Calculated properties

According to HSE06+D3, C10H8BCl2N2 [#2] (at p = 2 GPa) has a longest N–neighbour distance in the first coordination sphere of 1.510 Å and a volume change of -11.11 %.